DFT results

ScZnCuSe<sub>3</sub> in Cm, monoclinic / LDA / E<sub>form</sub> -0.83 eV per atom
ScAu5 in F-43m / HSE06 / calculated energy band gap 0.00 eV
Ta<sub>2</sub>Ba<sub>2</sub>O<sub>7</sub> in Imma, orthorhombic / PBEsol / E<sub>form</sub> -3.06 eV per atom
NiZrP in P-6m2, hexagonal / r2SCAN / phonon-limited basal-plane resistivity at 300 K 41.74 micro-ohm cm / phonon contribution to the c-axis resistivity at 300 K 47.19 micro-ohm cm / total EPC strength λ 0.729 / electron mean free path at 300 K 3.315 nm
V2CSn MAX phase in P63/mmc / PBEsol / V/N 13.1 Å³/atom
Ba<sub>2</sub>AgBr<sub>5</sub> in C2/c, monoclinic / LDA / hole eff. mass (directional harmonic avg.) 0.936 mₑ
Sn<sub>2</sub>Mg<sub>2</sub>P<sub>3</sub>As in C2, monoclinic / LDA / hole eff. mass (directional harmonic avg.) 0.227 mₑ
RuMoV<sub>2</sub> in Fm-3m, cubic / LDA / calculated energy band gap 0.00 eV
BaInFeF₆ in P3m1, no. 156 / LDA+U / V/N 13.7 Å³/atom
HfPS in P4/nmm, tetragonal / MACE-MPA-0 (machine-learned potential) / V/N 16.3 Å³/atom
Ga<sub>2</sub>Ir<sub>2</sub>Gd in I4/mmm, tetragonal, -2% uniaxial strain parallel to [001] / MS-B86bl / DOS near E<sub>F</sub> (about ±0.2 eV) 0.449 states/eV per atom / spin polarization near E<sub>F</sub> -13.44 % / largest on-site spin moment 6.891 Bohr magnetons / strain-induced change in total energy 3.715 meV/atom / applied uniaxial stress (σ > 0 for tension) -3.366 GPa
Ti<sub>4</sub>CO in P2/m, monoclinic, keeping the Zr<sub>4</sub>CO lattice / HSEsol / DOS near E<sub>F</sub> (about ±0.2 eV) 0.608 states/eV per atom
Cs2La2SSe3 in P3m1 / PET-MAD-S 1.6 (machine-learned potential) / E<sub>form</sub> -2.15 eV per atom
WMo<sub>5</sub>Nb<sub>6</sub> in Imm2, orthorhombic / PBEsol / isotropic aggregate V<sub>P</sub> 5.798 km s⁻¹ / transverse elastic wave velocity in the polycrystal 2.862 km s⁻¹ / θ<sub>D</sub> from elastic constants 377.4 K
delta′-Ti<sub>2</sub>N / PBEsol+DMFT / largest persistent d-electron local moment in the paramagnet 0.084 Bohr magnetons / maximum instantaneous local moment of a d shell 1.557 Bohr magnetons / effective mass enhancement 1.197
Pb5S2Se3 in R-3m / PBEsol / lowest optical-branch frequency at the BZ center (negative for an imaginary mode) 32.58 cm^-1